Simulation summary

## Cl⁻ production by DEA to gas-phase SiCl2(SH) with SiCl(SH) as the neutral fragment
PBE0-D3(BJ)//ωB97X-D3(BJ) results
remark: not checked against measurements
thermochemical onset at 0 K: -0.55 eV

## gas-phase dissociative ionization e⁻ + AlH(NMe2)2 → Al(NMe2)2⁺ + H + 2 e⁻
r²SCAN-D4//ωB97X-D3(BJ) results
remark: not checked against measurements
thermochemical onset at 0 K: 9.94 eV